r²SCAN+rVV10 run on a free-standing (101) film of 4 cation layers cut from tetragonal (P42/nmc) ZrO2, indexed on a 3.6 × 3.6 × 5.2 Å cell, bare (remark: not checked against measurements) finished: surface energy γ (mean of both faces) = 1.46 J/m2, ΔE_tot w.r.t. the bulk P21/c phase = 577.8 meV per cation, bulk energy difference ΔE, parent phase minus monoclinic (P21/c) phase = 60.9 meV per cation, magnitude of the vacuum-level offset between the two faces = 0.00 eV